melt-quenched amorphous Ge–Sb–Se (6 at.% Ge, 24 at.% Sb and 70 at.% Se) was studied in r²SCAN with HSE06's shift (remark: a learned potential made the glass), where its refractive index at a wavelength of 1550 nm equals 3.026.
melt-quenched amorphous Ge–As–Te–Se (18 at.% Ge, 11 at.% As, 53 at.% Te and 18 at.% Se) was studied in r²SCAN with HSE06's shift (remark: a learned potential made the glass), where its refractive index at a wavelength of 1550 nm equals 3.713.
melt-quenched amorphous Ge–Sb–Te–Se (46 at.% Ge, 22 at.% Sb, 15 at.% Te and 17 at.% Se) was studied in r²SCAN with HSE06's shift (remark: a learned potential made the glass), where its refractive index at a wavelength of 1550 nm equals 4.966.
Within r²SCAN with HSE06's shift, melt-quenched amorphous Ge–Sb–Te–Se (14 at.% Ge, 9 at.% Sb, 71 at.% Te and 6 at.% Se) (remark: a learned potential made the glass) is found to have a refractive index at a wavelength of 1550 nm of 4.503.
Within r²SCAN with HSE06's shift, melt-quenched amorphous Si–Sb–Se (27 at.% Si, 10 at.% Sb and 63 at.% Se) (remark: a learned potential made the glass) is found to have a refractive index at a wavelength of 1550 nm of 2.288.
melt-quenched amorphous Ge–Se–S (30 at.% Ge, 53 at.% Se and 17 at.% S) was studied in r²SCAN with HSE06's shift (remark: a learned potential made the glass), where its refractive index at a wavelength of 1550 nm equals 2.393.
Within r²SCAN with HSE06's shift, melt-quenched amorphous Ge–Te (27 at.% Ge and 73 at.% Te) (remark: a learned potential made the glass) is found to have a refractive index at a wavelength of 1550 nm of 4.299.
Within r²SCAN with HSE06's shift, amorphous Ge35Sb34Te31 (remark: a learned potential made the glass) is found to have a refractive index at a wavelength of 1550 nm of 5.333.
amorphous Sb27Ge20Se53 was studied in r²SCAN with HSE06's shift (remark: a learned potential made the glass), where its refractive index at a wavelength of 1550 nm equals 3.334.
Within r²SCAN with HSE06's shift, amorphous Ag11Ge6Te83 (remark: a learned potential made the glass) is found to have a refractive index at a wavelength of 1550 nm of 5.194.
melt-quenched amorphous Sb–P–Te (30 at.% Sb, 8 at.% P and 62 at.% Te) was studied in r²SCAN with HSE06's shift (remark: a learned potential made the glass), where its refractive index at a wavelength of 1550 nm equals 4.743.
amorphous Ge30Sb15Se37Te18 was studied in r²SCAN with HSE06's shift (remark: a learned potential made the glass), where its refractive index at a wavelength of 1550 nm equals 3.653.